Calculated properties

r2SCAN gives Al2AsSb (R3m) a m_h* (harmonic average over directions) of 0.226 m_0.
LDA predicts that CdZnTe2 (P-4m2) has a m_h* (harmonic average over directions) of 0.112 m_0.
mBJ gives Ca₂HgB₂O₆ (R3̄m) (remark: doubtful) a m_h* (harmonic average over directions) of 1.484 m_0.
PBEsol predicts that Ca2ZrTiO6 (I4/m) (on the lattice of Sr2ZrTiO6) (remark: doubtful) has a m_h* (harmonic average over directions) of 2.207 m_0.